Simulation summary

Crystal & Space group & Case & Functional & Remark & Result \\
\hline
AuMn & Pm-3m & neutral Au vacancy, 32-atom cell, Mn-rich & DFT (PBEsol) & - & formation energy 1.60 eV \\
TaMoSe4 & P-6m2 & P incorporated on the Se sublattice (next to 3 Mo), site fraction 1/16 & rev-vdW-DF2 & doubtful & density of states within about 0.4 eV of the Fermi level 0.474 states/eV per atom \\